DFT results

According to GGA-PBEsol, MnPdNi₂ in P4/mmm has a compression modulus of 192 GPa.

At the PET-OMat-S (machine-learned potential) level, Li₅CdCu₄ in Cmmm shows a compression modulus of 40 GPa.

According to PET-OMAD-S (machine-learned potential), Ir₇Ru in P6̄m2 has a compression modulus of 360 GPa.

According to r²SCAN, MgLa₂Ga₃ in P4/mmm has a compression modulus of 56 GPa.